amorphous-phase GeSe2, reaction Ge-Se + HCl → Ge-Cl + H-Se of one molecule with one Ge-Se bond, one representative site, d(Ge–Se) = 2.38 Å, ∠Ge–Se–Ge = 80°, attacked Ge bound to 4 Se, leaving Se to 2 Ge by PBE0-D3(BJ) on r²SCAN+rVV10 geometries (remark: a learned potential made the glass; the highest of 2 saddles) => computed Eg(Γ) at the transition state 2.27 eV
atomic N on NH2/NH-covered β-Si3N4(10-10) (4.5 and 4.5 per square nanometre, respectively), coverage of 0.76 nm⁻² by rev-vdW-DF2//r²SCAN+rVV10 (remark: not checked against measurements; at best metastable, as a reacted form is lower in r2SCAN+rVV10; a bond of the surface opens) => ΔE_ads (negative means binding) -1.94 eV, adsorption energy per half N2 molecule consumed, free N2 as reference 3.21 eV